DFT results

Formula  Space group  experiment  Method  Result
Tl2MoBr4Cl2  C2/m, monoclinic  -  DFT-HSE06  magnitude of the largest Mo magnetic moment within atomic spheres 1.38 μ_B
CoO  R-3m  CoO (Fm-3m): ordered moment = 3.8 μB (for Co, bulk)  DFT-HSE06  magnitude of the largest Co magnetic moment within atomic spheres 2.61 μ_B
Na2CeNiF8  P-1, triclinic  -  DFT-HSE06  magnitude of the largest Ni magnetic moment within atomic spheres 1.75 μ_B
CaCrAmO4  P-1, triclinic  -  DFT-HSE06  magnitude of the largest Am magnetic moment within atomic spheres 5.34 μ_B; magnitude of the largest Cr magnetic moment within atomic spheres 2.36 μ_B
Ra4LaMn3O12  R-3m, rhombohedral  -  DFT-HSE06  magnitude of the largest Mn magnetic moment within atomic spheres 2.55 μ_B; magnitude of the largest O magnetic moment within atomic spheres 0.14 μ_B
Tl2CrI6  Fm-3m  -  DFT-HSE06  magnitude of the largest Cr magnetic moment within atomic spheres 3.10 μ_B
Mn-cordierite (Mn2Al4Si5O18)  -  -  DFT-HSE06  magnitude of the largest Mn magnetic moment within atomic spheres 4.32 μ_B
Rb2Pa2S5  Cmce, orthorhombic  -  DFT-HSE06  magnitude of the largest Pa magnetic moment within atomic spheres 0.85 μ_B